Calculated properties

With r2SCAN on HSE06 geometries, we obtain for a pair made of an O vacancy and a substitutional Zr impurity at the La site (V_O–Zr_La) in hexagonal La2O3 (#164) (charge 0, spin 1/2, on the O site with 4 La at a mean 2.39 Å, about Cs symmetry, nucleus: La with 6 O at 2.37 to 2.78 Å, 3.51 Å from the atom with the most spin, mean of 2 alike) (remark: hardly checked against measurements for such a metal; this charge is never the stable one; the orbital term is left out, and may be large; the isotropic part lacks core polarization) an isotropic ¹³⁹La hyperfine coupling a of 47.1 MHz and an axial ¹³⁹La hyperfine coupling b (A∥ = a + 2b) of -5.65 MHz.

With HSE06 on r2SCAN+rVV10 geometries, we obtain for a bilayer of α-In2Se3-type Al2Te3 (fourfold side down) on α-In2Se3-type Al2Te3 (fourfold side up) in AcBbA BaAcB stacking (sites lettered from the bottom, anions in capitals) (remark: not checked against measurements) a valence band maximum relative to the vacuum above (at 0.30 of the way from Γ to M) of -6.034 eV, a share of the valence band maximum on layer 1 from the bottom of 50 %, a share of the valence band maximum on layer 2 from the bottom of 50 %, a conduction band minimum relative to the vacuum above (at 0.91 of the way from Γ to M) of -4.696 eV, a share of the conduction band minimum on layer 1 from the bottom of 50 % and a share of the conduction band minimum on layer 2 from the bottom of 50 %.

With r2SCAN+rVV10, we obtain for Ta(NMe2)5 adsorbed on α-cristobalite SiO2(101) with 4.9 F per nm² (molecular adsorbate, areal density 0.61 nm⁻²) a net Bader charge on the adsorbate of 0.05 e and a vacuum level shift on adsorption of -0.24 eV.

With PBEsol on HSE06 geometries, we obtain for a pair made of an O vacancy and a substitutional Mg impurity at the Ti site (V_O–Mg_Ti) in tetragonal TiSrO3 (#140) (charge +1, spin 1/2, on the O site with 4 Sr and 2 Ti at a mean 2.49 Å, about C1 symmetry, nucleus: Sr with 12 O at 2.63 to 2.93 Å, 2.89 Å from the atom with the most spin) (remark: this charge is never the stable one; some of the distortion may be the host's own; the isotropic part lacks core polarization) an isotropic ⁸⁷Sr hyperfine coupling a of 1.76 MHz and an axial ⁸⁷Sr hyperfine coupling b (A∥ = a + 2b) of 0.07 MHz.

Calculations on Pd migration by the interstitial mechanism in NbN (P-6m2) with r2SCAN meta-GGA yield a Bader charge of Pd (at the transition state) of -0.25 e, a magnetic moment of Pd (at the transition state) of 0 μB, a relaxation volume (at the transition state) of 27.9 Å³, a shortest Pd-N distance (at the transition state) of 1.93 Å and a shortest Pd-Nb distance (at the transition state) of 2.30 Å.

Calculations on the decomposition of SiH4* to SiH3* + H* over silicon-terminated NbSi2(10-12) with preadsorbed fluorine (16.3 atoms/nm²) (A = 1.53 nm²) with RPBE//rev-vdW-DF2 (remark: the layer has a lower arrangement that the search missed; the surface itself rearranges; the layer rearranges into a higher form than its reference, and a lower one may exist; may include a further rebuilding of the surface; it binds differently on the clean surface) yield an energy of the transition state less that on the clean surface, both relative to the gas of 2.47 eV.

Calculations on a vacancy of Be next to interstitial H in wurtzite BeO (P63mc) (charge -1, Cs symmetry, local vibrational mode: the highest of 3, mainly a stretch of O-H) with RPBE at r2SCAN's lattice yield a harmonic wavenumber of 3119 cm-1.

Calculations on the etch step H(g) → H (on the site's neighbour Si), with none of the surface's bonds parted (the first reaction of H• near the Ge-Si back bond of (*Ge)(*Si)GeH2; once the site has reacted with 1 H2) on (100) surface of Si0.5Ge0.5 in the 2×1 reconstruction with one H at each end of every dimer (near the site: one Si that starts bonded to Si at 2.35, Si at 2.37, Si at 2.38 and Ge at 2.39 Å, 1.22 nm² cell) with RPBE//r2SCAN+rVV10 (remark: not checked against measurements; one random arrangement of the alloy) yield a reaction energy (from the separated reactants to the product) of -0.64 eV.

Calculations on TaAl3 (I4/mmm) (D022 structure, under a constant hydrostatic tension of 2 GPa, in shear on (001) along [010], other stresses relaxed, stress and strain counted from the hydrostatic state) with r2SCAN meta-GGA (remark: not checked against measurements; in r2SCAN an instability sets in before the peak) yield an ideal shear strength (first peak of the true stress) of 18.6 GPa and an engineering shear strain at the peak stress of 29.7 %.

With rev-vdW-DF2 with spin-orbit coupling, we obtain for a bilayer of H-WSTe (S-W-Te from the bottom) in AbA CaC stacking (stacking notation starts at the bottom, capitals mark anions) (remark: not checked against measurements; rough, as the gap is nearly or fully closed) a valence band maximum relative to the vacuum above (at 0.03 of the way from Γ to K) of -3.321 eV, a share of the valence band maximum on layer 1 from the bottom of 97 %, a share of the valence band maximum on layer 2 from the bottom of 3 %, a conduction band minimum relative to the vacuum above (at 0.56 of the way from Γ to K) of -3.347 eV, a share of the conduction band minimum on layer 1 from the bottom of 4 % and a share of the conduction band minimum on layer 2 from the bottom of 96 %.

With HISS, we obtain for Ge on Al's site next to a vacancy of O in alpha-Al2O3 (R-3c) (net spin 1 μB at charge +2 and 0 μB at charge +1) (remark: one charge is never the lowest (negative U)) a mass-weighted displacement ΔQ between the charge states (+2/+1) of 4.05 amu^½ Å and a largest displacement of an atom between the charge states (+2/+1) of 0.45 Å.

Calculations on oxygen vacancy in amorphous In–Zn–O (In:Zn = 1:2) (structure 5, 156 atoms per cell) with r2SCAN + transition-state theory (remark: a learned potential made the glass; not checked against measurements; corrected for the glass's own relaxation) yield a log10 of the defect's diffusivity in cm²/s (charge +2, at 100 °C) of -17.4, a log10 of the defect's diffusivity in cm²/s (charge +2, at 200 °C) of -13.8, a log10 of the defect's diffusivity in cm²/s (charge +2, at 300 °C) of -11.4 and a log10 of the defect's diffusivity in cm²/s (charge +2, at 400 °C) of -9.9.

Calculations on the gas-phase ligand exchange Pt(CH2CHCH2)2 + Ga(CH3)3 → Pt(CH2CHCH2)(CH3) + Ga(CH2CHCH2)(CH3)2 with PBE0-D3(BJ)//ωB97X-D3(BJ) (remark: not checked against measurements; the saddle lies below the separated products; a lower saddle may exist) yield an activation enthalpy at 298 K (from separated reactants, singlet path) of 37.2 kJ/mol.

With r2SCAN on r2SCAN+rVV10 geometries, we obtain for one N2 molecule in glassy Ga2O3 (at one cell's bottleneck, in a ring of 5 Ga and 5 O atoms, centred 1.68 Å from the nearest atom of the undisturbed glass, closest contact N to O 2.17 Å) (remark: not checked against measurements; a learned potential made the glass; for the intact gas, which may also react with the glass; a lower path may be missing) a barrier to permeation (highest point of the easiest path through the glass, relative to the free gas) of 4.70 eV and a barrier to diffusion (highest point of the easiest path through the glass, relative to the lowest site) of 3.55 eV.

With LAK on r2SCAN geometries, we obtain for an O atom (of a hydroxyl; neighbours Ga at 1.91 Å (which has 5 O), Ga at 1.95 Å (5 O); H at 0.980 Å; 0.98 Å from the defect) at interstitial H (charge -1; as a hydroxyl; nearest metals Ga at 2.4 Å, Ga at 2.6 Å, Zn at 2.7 Å, Ga at 2.8 Å and In at 3.0 Å) in amorphous In-Ga-Zn oxide (In:Ga:Zn = 1:4:1) (remark: such values missed their lab check; a learned potential made the glass; it may ionize in a larger cell; metals trap two of the electrons, and in HSE06 such forms are almost never as stable as charge +1) a quadrupole coupling C_Q of ¹⁷O of 7.22 MHz and a field-gradient asymmetry η of 0.68.

Calculations on the reaction TiCpCl3* → TiCpCl2* + Cl* on Al-terminated γ-TiAl(110) precovered with 3.7 CH3CH(CH2)CH3 per nm² (1.37 nm² cell) with RPBE//rev-vdW-DF2 (remark: the barrier may be too high, as the path starts above the reactants' lowest state; the surface itself rearranges; the layer rearranges into a higher form than its reference, and a lower one may exist; may include a further rebuilding of the surface) yield an energy of the transition state relative to the gas-phase reactant of 2.32 eV.

With r2SCAN+rVV10, we obtain for the reaction Si-H* + SiH2(NEt2)2 → Si-NEt2* + SiH3(NEt2) (ligand's swap with surface hydrogen) on Si(100)-(2×1):H (one H per dimer atom) (simulation cell of area 1.18 nm²) (remark: its k-points omit Γ, so the gap may be too wide) a highest occupied level of the slab (before the step, relative to vacuum) of -5.26 eV, a lowest unoccupied level of the slab (before the step, relative to vacuum) of -3.56 eV, a highest occupied level of the slab (after the step, with any gaseous product gone, relative to vacuum) of -4.83 eV and a lowest unoccupied level of the slab (after the step, with any gaseous product gone, relative to vacuum) of -3.22 eV.

Calculations on an O atom (bonded to 4 Zn; 2.46 Å from the defect) at an O vacancy (charge 0; the missing O was bonded to 1 Ga and 2 Zn; nearest metals Zn at 1.3 Å, Ga at 1.6 Å, Zn at 2.2 Å, Zn at 3.4 Å and Ga at 3.4 Å) in amorphous gallium zinc oxide with an atomic Ga:Zn ratio of 1:2 with r2SCAN meta-GGA (remark: not checked against measurements; a learned potential made the glass; with the core hole its sign may differ) yield an initial-state O 1s binding-energy shift (relative to its element's mean in the defect-free film) of -0.38 eV and an initial-state O 1s binding-energy shift (relative to the same atom without the defect) of 0.41 eV.

Calculations on C6H6/Pt(111) with detailed balance with unit sticking on r2SCAN+rVV10//rev-vdW-DF2 (remark: the same calculation in rev-vdW-DF2 missed its lab check on binding energies) yield a log10 of the desorption rate constant in s⁻¹ (200 °C) of -9.1, a log10 of the desorption rate constant in s⁻¹ (300 °C) of -4.4 and a log10 of the desorption rate constant in s⁻¹ (400 °C) of -1.1.

With ωB97X-D3(BJ), we obtain for the gas-phase insertion pathway from GeH4 + SiHCl to GeH3SiH2Cl an activation entropy at 298 K and 1 bar (from separated reactants, singlet path) of -135.4 J/(mol K) and a zero-point contribution to the activation enthalpy (from separated reactants, singlet path) of 5.4 kJ/mol.

Calculations on an In atom (bonded to 4 O; to 5 O without the defect; 2.45 Å from the defect) at an O vacancy holding one H (charge +1; as H on metal; the missing O was bonded to 3 In and 1 Ga; nearest metals In at 2.3 Å, In at 2.4 Å, Ga at 2.4 Å, In at 2.5 Å and Ga at 2.8 Å) in a-InGaZnO (In:Ga:Zn = 2:3:1) with LAK on r2SCAN geometries (remark: such values missed their lab check, which had only other elements; a learned potential made the glass; the sign means little, as η is near 1) yield a quadrupole coupling C_Q of ¹¹⁵In of -75 MHz.

With r2SCAN meta-GGA, we obtain for cleavage along the (210) plane of cubic LiF (#225) (cleaved between atomic layers 0.89 Å apart, each surface terminated by both Li and F) a traction (at a rigid opening of 0.15 Å) of 7.78 GPa, a traction (at a rigid opening of 0.3 Å) of 11.3 GPa, a traction (at a rigid opening of 0.45 Å) of 12.5 GPa, a traction (at a rigid opening of 0.51 Å) of 12.3 GPa, a traction (at a rigid opening of 0.6 Å) of 12.4 GPa and a traction (at a rigid opening of 0.8 Å) of 10.8 GPa.

Calculations on Ca on Y's site next to a vacancy of O in cubic Y2O3 (Ia-3) (charge 0, spin 1/2, on the Y site with 6 O at a mean 2.28 Å, about C1 symmetry, nucleus: Ca with 5 O at 2.27 to 2.36 Å, part of the defect, 4.22 Å from the atom with the most spin) with r2SCAN on HSE06 geometries (remark: the isotropic part lacks core polarization) yield an isotropic ⁴³Ca hyperfine coupling a of -20.9 MHz and an axial ⁴³Ca hyperfine coupling b (A∥ = a + 2b) of -2.55 MHz.

With DD-PBE0 on HSE06 geometries, we obtain for a pair made of a substitutional Sc impurity at the Al site and a substitutional S impurity at the N site (Sc_Al–S_N) in AlN (charge 0, spin 1/2, about Cs symmetry, nucleus: Sc with 4 N at 2.05 to 2.46 Å and 1 S at 2.39 Å, part of the defect and with the most spin) (remark: not checked against measurements) a quadrupole coupling eQVzz/h of ⁴⁵Sc of -21.5 MHz.